Simulation summary

[r2SCAN meta-GGA] HfTaCu (I4mm): resistivity times mean free path, ρλ (in the basal plane) = 8.593 10⁻¹⁶ Ω m², resistivity times mean free path, ρλ (along c) = 10.66 10⁻¹⁶ Ω m²
[GAM] SiAs (I4mm): resistivity times mean free path, ρλ (in the basal plane) = 8.159 10⁻¹⁶ Ω m², resistivity times mean free path, ρλ (along c) = 78.93 10⁻¹⁶ Ω m²
[DFT (PBEsol)] LaAuSi2 (R-3m), in the LaRhSi2 lattice: resistivity times mean free path, ρλ (in the basal plane) = 40.20 10⁻¹⁶ Ω m², resistivity times mean free path, ρλ (along c) = 52.49 10⁻¹⁶ Ω m²
[r2SCAN meta-GGA] MoNiAl2 (P4mm): resistivity times mean free path, ρλ (in the basal plane) = 10.27 10⁻¹⁶ Ω m², resistivity times mean free path, ρλ (along c) = 16.68 10⁻¹⁶ Ω m²